compound	space group	case	method	remark	result
Wadsley–Roth Nb₉VO₂₅	-	-	DFT (r2SCAN)	-	crystal density 4.49 g cm⁻³; ΔE vs. competing phases -8 meV per atom; energy of cohesion 6.68 eV atom⁻¹
Sb₂TeSe₂	P2₁/c, monoclinic	pair: Se Te	PET-MAD, in a cluster expansion on structures that the potential relaxed and DFT didn't	-	order–disorder transition temperature from an MLIP-based cluster expansion 370 K; complete disordering temperature (MLIP-based cluster expansion) 2390 K; antisite concentration at 1000 K from a cluster expansion fitted to a machine-learned potential 50.5 %; cluster-expansion ordering energy based on a machine-learned interatomic potential 14 meV per atom
AgAlO2	Pna21	(100) surface, slab: large	the study of adsorption in HSE06 (starting from r2SCAN's structures)	-	E_ads of N₂ (HSE06) -0.23 eV
BeZnAsI(010) surface	Cc, monoclinic	against: water	r2SCAN+rVV10	a learned potential puts a cut that couldn't be used 0.08 J/m² lower	ionization energy (IE) calculated with a semilocal XC functional 5.66 eV; CBM depth below vacuum (semi-local functional) 3.30 eV
La₁₀Os₇Ir₃Si₁₀	P4̄m2, tetragonal	-	DFT (r2SCAN)	-	K0 72 GPa
YTiGe	I4/mmm, tetragonal	-	DFT (r2SCAN)	-	magnetic moment per atom 0.61 Bohr magnetons per atom
PbMg₈Si₇F₄₈(101̄1) surface	R3̄, rhombohedral	-	DFT (r2SCAN)	-	specific surface energy 0.81 J/m²
KMnS₂	P1̄, triclinic	-	DFT (r2SCAN)	-	E_f -1.15 eV atom⁻¹
CsKSn₂O₃	R3̄m, rhombohedral	-	hybrid DFT (HSE06)	-	calculated direct band gap 1.49 eV; calculated band gap including spin-orbit coupling 1.40 eV
ThPd₈	I4/mmm, tetragonal	-	DFT (r2SCAN)	-	elastic shear modulus 42 GPa; E 116 GPa
CdTe₃	P3̄m1, trigonal	-	r2SCAN+D4	-	atomic volume 34.0 Å^3/atom
RbV₄O₁₀	P2₁/m, monoclinic	-	DFT (r2SCAN)	the magnetic order is undecided	maximum local magnetic moment 0.26 Bohr magnetons; magnetisation μ0M 0.05 T; lowest energy among non-FM spin configurations, referenced to FM 0.0 meV per magnetic atom
NaCr₄Ru(CO)₂₀(C₂HNF₂)₃(CN)F₂	P1, triclinic	-	r2SCAN+rVV10	-	calculated band gap Eg 1.28 eV
Mg₄Cu₃Si₂	P312, trigonal	-	DFT (r2SCAN)	-	atomic volume 15.6 Å^3/atom
BaSiBO4F	P21/c	(110) surface	DFT (r2SCAN)	about 0.4 eV more on a face of like energy	ionization energy (IE) calculated with a semilocal XC functional 5.79 eV; CBM depth below vacuum (semi-local functional) -0.26 eV
ZnSnSbAs	Cc	-	hybrid DFT (HSE06)	-	calculated direct band gap 0.52 eV; calculated band gap including spin-orbit coupling 0.37 eV
Er₂ZrNi₂	R3̄, rhombohedral	-	DFT (r2SCAN)	-	E_f -0.34 eV atom⁻¹
Hf₄TaN₅	I4/mmm, tetragonal	-	DFT (r2SCAN)	-	crystal density 14.09 g cm⁻³; ΔE vs. competing phases 104 meV per atom; energy of cohesion 7.48 eV atom⁻¹; D(EF) 0.30 per eV per atom
Cu₂Au₅In	I4/mmm, tetragonal	-	DFT (r2SCAN)	-	magnetic moment per atom 0.00 Bohr magnetons per atom
KSe₄S₅	P1̄, triclinic	-	r2SCAN+rVV10	-	atomic volume 26.8 Å^3/atom
In₄As₃S	I4̄2m, tetragonal	-	r2SCAN+rVV10	-	elongation of the Wulff shape 1.15; flatness of the equilibrium crystal shape 1; Wulff area fraction of the main facet family 35 %; weighted surface energy γ̄ (Wulff shape) 0.45 J/m²; energy of formation for a particle 5 nanometres in size -0.235 eV atom⁻¹; degree of sphericity of the equilibrium crystal habit 0.95
Tl9GaTi3O12	P21	(011) surface	DFT (r2SCAN)	-	specific surface energy 0.12 J/m²
Ti2CuO	P4/nmm	-	DFT (r2SCAN)	-	magnetic moment per atom 0.00 Bohr magnetons per atom
Fe₂RuHg	P4₂/mcm, tetragonal	-	DFT (r2SCAN)	-	elastic shear modulus 38 GPa; E 106 GPa